Simulation summary

## tetragonal Ni2PtTa (space group #139)
hybrid DFT (HSE06) results
mean density of states in a window of roughly ±0.2 eV centred on EF: 0.269 states/eV per atom
average Fermi velocity: 6.405 10⁵ m/s

## cubic Mn7Pd (space group #225)
DFT (LDA) results
mean density of states in a window of roughly ±0.2 eV centred on EF: 1.629 states/eV per atom
largest local spin magnetic moment μ_spin: 0.020 μB

## ScIr2Ga (space group Fm-3m), -2% biaxial strain in the (110) plane
rSCAN results
mean density of states in a window of roughly ±0.2 eV centred on EF: 0.097 states/eV per atom

## orthorhombic SnCu2S3 (space group #44), (001) plane strained biaxially by +2%, remaining dimensions unchanged
r2SCAN-L results
mean density of states in a window of roughly ±0.2 eV centred on EF: 0.074 states/eV per atom

## rhombohedral La2Ge2Se (space group #166), pressurized to 8 GPa
DFT (r2SCAN) results
mean density of states in a window of roughly ±0.2 eV centred on EF: 0.316 states/eV per atom

## Y2SiSe (space group I41/amd)
WC results
mean density of states in a window of roughly ±0.2 eV centred on EF: 0.205 states/eV per atom

## orthorhombic CuAsS (space group #31)
DFT (r2SCAN) results
mean density of states in a window of roughly ±0.2 eV centred on EF: 0.332 states/eV per atom
Drude plasma energy ħω_p averaged over directions: 4.050 eV
directionally averaged resistivity–mean free path product: 18.46 10⁻¹⁶ Ω m²

## orthorhombic Ti2Hf2CN2 (space group #44)
DFT (r2SCAN) results
mean density of states in a window of roughly ±0.2 eV centred on EF: 0.523 states/eV per atom

## trigonal Ga2InPSb2 (space group #156), pressurized to 4 GPa
rMS-RPBEl results
mean density of states in a window of roughly ±0.2 eV centred on EF: 0.079 states/eV per atom

## hexagonal Ti2S (space group #194)
r2SCAN+SOC results
mean density of states in a window of roughly ±0.2 eV centred on EF: 0.659 states/eV per atom

## SnGe (space group P-3m1), +0.8% biaxial strain in the (0001) plane
DFT (r2SCAN) results
mean density of states in a window of roughly ±0.2 eV centred on EF: 0.179 states/eV per atom
average Fermi velocity: 4.291 10⁵ m/s
E(ε) − E(0): 1.037 meV per atom
average in-plane stress (tensile positive): 0.803 GPa

## tetragonal Zr2N (space group #136), cell parameters taken from Ti2N
DFT-PBEsol results
mean density of states in a window of roughly ±0.2 eV centred on EF: 0.508 states/eV per atom

## Sn3SiGe4 (space group Cm), -1.5% uniaxial strain along [001]
r2SCAN+SOC results
mean density of states in a window of roughly ±0.2 eV centred on EF: 0.063 states/eV per atom

## trigonal Nb2C (space group #162), cell parameters taken from W2C
DFT (r2SCAN) results
mean density of states in a window of roughly ±0.2 eV centred on EF: 0.413 states/eV per atom

## trigonal Ga2Au2ScCa (space group #164), pressurized to 2 GPa
DFT-PBEsol results
mean density of states in a window of roughly ±0.2 eV centred on EF: 0.394 states/eV per atom

## Y3Zr (space group Pm-3m)
SOGGA results
mean density of states in a window of roughly ±0.2 eV centred on EF: 1.291 states/eV per atom
average Fermi velocity: 3.058 10⁵ m/s